| Crystal | Symmetry | Functional | Bulk modulus [GPa] |
|---|---|---|---|
| Zn$_5$S$_3$SeTe | C222$_1$ | Stillinger-Weber (force field) | 81 |
| In2PAs | P-4m2 | GGA-PBE | 54 |
| MgZn$_3$HfO$_6$ | R3m | SevenNet-l3i5 (machine-learned potential) | 135 |
| HfGeSi2O8 | C2 | SevenNet-l3i5+D3(BJ) (machine-learned potential) | 11 |